Calculated properties

h-boron nitride, O substitutional on N adjacent to the B vacancy, at the measured lattice, charge -1, spin 1/2, about C2v symmetry, nucleus: B with 3 N at 1.43 to 1.45 Å, 3.77 Å from the atom with the most spin, mean of 2 alike; DFT-HSE06 (remark: in a test radical the isotropic part was over 25% off the all-electron value); smallest-magnitude ¹¹B A-tensor principal component 1.17 MHz; intermediate-magnitude principal value of A(¹¹B) 1.49 MHz; ¹¹B hyperfine tensor eigenvalue of largest magnitude 2.93 MHz; part of the ¹¹B hyperfine constant a_iso due to core-electron spin polarization -0.13 MHz